Computed values

SrCa2Zn3 in P4/mmm, (110) surface, 10.4 Å film
functional: BLYP
surface energy γ: 0.66 J/m2

Y2IrNi intermetallic in P2_1/m, (100) slab, 10.4 Å thick
functional: HSE06 hybrid DFT
remark: doubtful: it includes the strain energy of another functional's geometry
surface energy γ: 0.96 J/m2

strontium magnesium zinc silicide (SrMgZn2Si2) in P-3m1, (11-20) slab, 6.3 Å thick
functional: r2SCAN meta-GGA
surface energy γ: 0.92 J/m2

CoFe intermetallic in Cmme, (010) slab, 7.9 Å thick
functional: DFT-LDA
remark: doubtful: it includes the strain energy of another functional's geometry
surface energy γ: 3.10 J/m2